Compound	Symmetry	System	Functional	Result	experimental value
YCu$_5$O$_4$	C2/c	-	r2SCAN meta-GGA	calculated minimum direct band gap 1.37 eV	-
KZnSb	P6$_3$/mmc	-	r²SCAN+rVV10	compression modulus 30 GPa	-
MnPd$_4$B	Cmmm	double counting: fixed, bands: r2scan, kelvin: 600	r²SCAN+DMFT at 600 K with a fixed double counting	smaller of the magnetic-ion shares of the valence and conduction band edge states in DMFT, taken as 0 when no gap exists or a wide band sets it 0.00 %; mean persistent Mn moment (DMFT) 4.25 μ_B	-
MgAl$_2$O$_4$	Pmn2$_1$	-	r2SCAN meta-GGA	density 2.78 g/cc; decomposition energy (negative if stable) 146 meV/atom; cohesive energy 6.00 eV per atom	MgAl2O4 (Fd-3m): cohesive energy = 6.101 eV per atom; MgAl2O4 (spinel, Fd-3m): density = 3.59 g/cm³ (specific gravity)